Simulation summary

K2Tl2IrO6 (C2/m) by r2SCAN meta-GGA -> plasma frequency 1.33 eV, rms Fermi velocity 1.98 ×10⁵ m/s, resistivity times mean free path 68.0 ×10⁻¹⁶ Ω m², lowest plasma frequency 0.20 eV, highest plasma frequency 1.72 eV, resistivity times mean free path along best axis 39.1 ×10⁻¹⁶ Ω m²
hexagonal ZrO (P-62m) by r2SCAN meta-GGA -> plasma frequency 0.80 eV, rms Fermi velocity 3.44 ×10⁵ m/s, resistivity times mean free path 326 ×10⁻¹⁶ Ω m², lowest plasma frequency 0.68 eV, highest plasma frequency 0.86 eV, resistivity times mean free path along best axis 286 ×10⁻¹⁶ Ω m²
La2AgAl3 (Fmmm) by r2SCAN meta-GGA -> plasma frequency 2.74 eV, rms Fermi velocity 3.03 ×10⁵ m/s, resistivity times mean free path 21.8 ×10⁻¹⁶ Ω m², lowest plasma frequency 2.49 eV, highest plasma frequency 2.86 eV, resistivity times mean free path along best axis 18.3 ×10⁻¹⁶ Ω m²
Cu2PdGe (I-4m2) by r2SCAN meta-GGA -> plasma frequency 6.81 eV, rms Fermi velocity 7.71 ×10⁵ m/s, resistivity times mean free path 8.46 ×10⁻¹⁶ Ω m², lowest plasma frequency 6.66 eV, highest plasma frequency 7.10 eV, resistivity times mean free path along best axis 8.19 ×10⁻¹⁶ Ω m²
Ba3Cu2Al9 (Immm) by r2SCAN meta-GGA -> plasma frequency 2.79 eV, rms Fermi velocity 5.05 ×10⁵ m/s, resistivity times mean free path 34.4 ×10⁻¹⁶ Ω m², lowest plasma frequency 2.31 eV, highest plasma frequency 3.22 eV, resistivity times mean free path along best axis 27.6 ×10⁻¹⁶ Ω m²
Y5Fe2Te2 (Cmcm) by r²SCAN+rVV10 -> plasma frequency 1.48 eV, rms Fermi velocity 2.38 ×10⁵ m/s, resistivity times mean free path 58.4 ×10⁻¹⁶ Ω m², lowest plasma frequency 0.66 eV, highest plasma frequency 2.23 eV, resistivity times mean free path along best axis 27.1 ×10⁻¹⁶ Ω m²
LiMg2Pt5 (I4/mmm) by r2SCAN meta-GGA -> plasma frequency 5.61 eV, rms Fermi velocity 5.62 ×10⁵ m/s, resistivity times mean free path 9.55 ×10⁻¹⁶ Ω m², lowest plasma frequency 5.18 eV, highest plasma frequency 5.82 eV, resistivity times mean free path along best axis 9.09 ×10⁻¹⁶ Ω m²
YIrZn2 (Pnma) by r2SCAN meta-GGA -> plasma frequency 2.62 eV, rms Fermi velocity 3.19 ×10⁵ m/s, resistivity times mean free path 25.1 ×10⁻¹⁶ Ω m², lowest plasma frequency 2.22 eV, highest plasma frequency 3.08 eV, resistivity times mean free path along best axis 17.7 ×10⁻¹⁶ Ω m²
KMg3(CO3)4 (R32) by r2SCAN meta-GGA -> plasma frequency 0.26 eV, rms Fermi velocity 0.33 ×10⁵ m/s, resistivity times mean free path 267 ×10⁻¹⁶ Ω m², lowest plasma frequency 0.12 eV, highest plasma frequency 0.31 eV, resistivity times mean free path along best axis 197 ×10⁻¹⁶ Ω m²
Sm5Ga3 (I4/mcm) by r2SCAN meta-GGA -> plasma frequency 1.71 eV, rms Fermi velocity 1.84 ×10⁵ m/s, resistivity times mean free path 35.6 ×10⁻¹⁶ Ω m², lowest plasma frequency 1.13 eV, highest plasma frequency 1.93 eV, resistivity times mean free path along best axis 28.5 ×10⁻¹⁶ Ω m²
Hg2NbCl5 (I4mm) by r²SCAN+rVV10 -> plasma frequency 2.36 eV, rms Fermi velocity 4.89 ×10⁵ m/s, resistivity times mean free path 64.5 ×10⁻¹⁶ Ω m², lowest plasma frequency 1.07 eV, highest plasma frequency 3.79 eV, resistivity times mean free path along best axis 39.4 ×10⁻¹⁶ Ω m²
La2PdPt4As3 (P-4m2) by r2SCAN meta-GGA -> plasma frequency 3.50 eV, rms Fermi velocity 4.33 ×10⁵ m/s, resistivity times mean free path 18.0 ×10⁻¹⁶ Ω m², lowest plasma frequency 1.95 eV, highest plasma frequency 4.06 eV, resistivity times mean free path along best axis 13.4 ×10⁻¹⁶ Ω m²
TiTa2B4 (Immm) by r2SCAN meta-GGA -> plasma frequency 4.45 eV, rms Fermi velocity 6.56 ×10⁵ m/s, resistivity times mean free path 17.5 ×10⁻¹⁶ Ω m², lowest plasma frequency 4.26 eV, highest plasma frequency 4.76 eV, resistivity times mean free path along best axis 15.1 ×10⁻¹⁶ Ω m²
Rh8Ir (I4/mmm) by r2SCAN meta-GGA -> plasma frequency 8.05 eV, rms Fermi velocity 5.43 ×10⁵ m/s, resistivity times mean free path 4.42 ×10⁻¹⁶ Ω m², lowest plasma frequency 7.92 eV, highest plasma frequency 8.11 eV, resistivity times mean free path along best axis 4.42 ×10⁻¹⁶ Ω m²
Hf3Ta2Ge3 (P63/mcm) by r2SCAN meta-GGA -> plasma frequency 2.69 eV, rms Fermi velocity 3.12 ×10⁵ m/s, resistivity times mean free path 24.0 ×10⁻¹⁶ Ω m², lowest plasma frequency 2.19 eV, highest plasma frequency 3.49 eV, resistivity times mean free path along best axis 16.9 ×10⁻¹⁶ Ω m²
Hf5Rh6In (Immm) by r2SCAN meta-GGA -> plasma frequency 3.47 eV, rms Fermi velocity 3.67 ×10⁵ m/s, resistivity times mean free path 16.2 ×10⁻¹⁶ Ω m², lowest plasma frequency 2.48 eV, highest plasma frequency 4.39 eV, resistivity times mean free path along best axis 11.0 ×10⁻¹⁶ Ω m²
Sc3Zr3RuTe2 (P-62m) by r2SCAN meta-GGA -> plasma frequency 2.47 eV, rms Fermi velocity 2.46 ×10⁵ m/s, resistivity times mean free path 21.2 ×10⁻¹⁶ Ω m², lowest plasma frequency 1.48 eV, highest plasma frequency 3.74 eV, resistivity times mean free path along best axis 10.1 ×10⁻¹⁶ Ω m²
MnIrP (Pnma) by r2SCAN meta-GGA -> plasma frequency 3.21 eV, rms Fermi velocity 3.65 ×10⁵ m/s, resistivity times mean free path 19.2 ×10⁻¹⁶ Ω m², lowest plasma frequency 2.85 eV, highest plasma frequency 3.42 eV, resistivity times mean free path along best axis 16.9 ×10⁻¹⁶ Ω m²
MgCoGa (Imma) by r2SCAN meta-GGA -> plasma frequency 4.68 eV, rms Fermi velocity 5.73 ×10⁵ m/s, resistivity times mean free path 16.1 ×10⁻¹⁶ Ω m², lowest plasma frequency 4.24 eV, highest plasma frequency 4.97 eV, resistivity times mean free path along best axis 14.7 ×10⁻¹⁶ Ω m²
Sc3AsTe2 (C2/c) by r2SCAN meta-GGA -> plasma frequency 3.24 eV, rms Fermi velocity 3.98 ×10⁵ m/s, resistivity times mean free path 20.0 ×10⁻¹⁶ Ω m², lowest plasma frequency 2.44 eV, highest plasma frequency 3.86 eV, resistivity times mean free path along best axis 15.1 ×10⁻¹⁶ Ω m²
Sr2Ir3CuSb4 (P-4m2) by r2SCAN meta-GGA -> plasma frequency 4.11 eV, rms Fermi velocity 5.62 ×10⁵ m/s, resistivity times mean free path 16.9 ×10⁻¹⁶ Ω m², lowest plasma frequency 2.61 eV, highest plasma frequency 4.68 eV, resistivity times mean free path along best axis 13.1 ×10⁻¹⁶ Ω m²
ordered Hf0.5Zr4.5In (P4/mmm) by r2SCAN meta-GGA -> plasma frequency 2.78 eV, rms Fermi velocity 2.80 ×10⁵ m/s, resistivity times mean free path 18.6 ×10⁻¹⁶ Ω m², lowest plasma frequency 2.32 eV, highest plasma frequency 2.99 eV, resistivity times mean free path along best axis 15.8 ×10⁻¹⁶ Ω m²
VIrSi (Pnma) by r2SCAN meta-GGA -> plasma frequency 0.52 eV, rms Fermi velocity 1.67 ×10⁵ m/s, resistivity times mean free path 333 ×10⁻¹⁶ Ω m², lowest plasma frequency 0.51 eV, highest plasma frequency 0.54 eV, resistivity times mean free path along best axis 319 ×10⁻¹⁶ Ω m²
Th2B2C3 (Pnnm) by r2SCAN meta-GGA -> plasma frequency 2.84 eV, rms Fermi velocity 4.85 ×10⁵ m/s, resistivity times mean free path 31.7 ×10⁻¹⁶ Ω m², lowest plasma frequency 1.35 eV, highest plasma frequency 4.04 eV, resistivity times mean free path along best axis 16.9 ×10⁻¹⁶ Ω m²